Calculated properties

r2SCAN meta-GGA run on cubic Y2O3, Si-on-Y substitution (Si_Y), on the Y site with 6 O neighbours at a mean 2.28 Å, net spin 1 μB at charge 0 and 0 μB at charge -1, in a metastable form at charge 0 (remark: it has rearranged away from the named sites; one charge is never the lowest (negative U); such values missed their lab check) finished: Franck–Condon relaxation energy in charge state 0 after a vertical transition from charge state -1 = 1.38 eV, S (q = 0, from the q = -1 geometry) = 32, energy of the effective phonon mode at charge 0, 1D configuration coordinate for the 0/-1 transition = 39 meV, Franck–Condon relaxation energy in charge state -1 after a vertical transition from charge state 0 = 1.38 eV, S (q = -1, from the q = 0 geometry) = 29, energy of the effective phonon mode at charge -1, 1D configuration coordinate for the 0/-1 transition = 43 meV
DD-r²SCAN run on β-Ga2O3, S-on-O substitution (S_O), on the O site with 3 Ga neighbours at a mean 1.91 Å, net spin 0 μB at charge +2 and 1 μB at charge +1 (remark: a lower electronic state was found; one charge is never the lowest (negative U); such values missed their lab check) finished: Franck–Condon relaxation energy in charge state +2 after a vertical transition from charge state +1 = 3.14 eV